Simulation summary

Calculations on an In atom (neighbours O at 2.05, 2.10, 2.11, 2.25, 2.33 and 2.64 Å; nearest metal Zn at 3.12 Å; 3.57 Å from the defect) at interstitial H (charge 0; as H on metal; nearest metals Zn at 1.7 Å, Zn at 2.7 Å, Zn at 2.8 Å, Ga at 2.9 Å and Zn at 3.0 Å) in am-InGaZnO4 with HSE06 on r2SCAN geometries (remark: a learned potential made the glass; this method's Ga and In couplings were 30 to 70% too small in two measured radicals; the isotropic part lacks core polarization; this form is never the stable one in HSE06) yield an isotropic hyperfine constant A_iso of ¹¹⁵In of -19.7 MHz, a ¹¹⁵In hyperfine coupling tensor principal component (smallest in magnitude) of -19.6 MHz, a ¹¹⁵In hyperfine interaction along the principal axis of second-strongest coupling of -19.8 MHz and a principal hyperfine parameter A_ii of ¹¹⁵In (largest in magnitude) of -19.8 MHz.